{"compound": "the reaction N(CH3)2* + N2H4* → HN(CH3)2* + NH2NH* on Mo(111)", "method": "rev-vdW-DF2", "remark": "not checked against measurements", "reaction energy with each species adsorbed separately [eV]": -0.54}